DFT results

## a single Y adatom on Pt(100)
RPBE results
remark: the same calculation in r2SCAN+rVV10 missed its lab check on metal adatoms
adsorption energy relative to the free atom (negative = bound): -7.210 eV